First-principles data

When an isolated pair of neutral Fe and Ru atoms (lowest electronic state found, head-on collision, by centre-of-mass energy) is calculated with scalar-relativistic r2SCAN (remark: not checked against measurements), the distance of closest approach (at 1000 eV) is 0.599 Å and the distance of closest approach (at 3000 eV) is 0.4212 Å.

When the isolated neutral C–Ag diatomic system (lowest electronic state found, head-on collision, vs. center-of-mass energy) is calculated with scalar-relativistic Hartree-Fock (remark: not checked against measurements), the distance of closest approach (at 1 eV) is 1.655 Å, the distance of closest approach (at 3 eV) is 1.537 Å, the distance of closest approach (at 10 eV) is 1.298 Å, the distance of closest approach (at 30 eV) is 1.057 Å, the distance of closest approach (at 100 eV) is 0.815 Å and the distance of closest approach (at 300 eV) is 0.621 Å.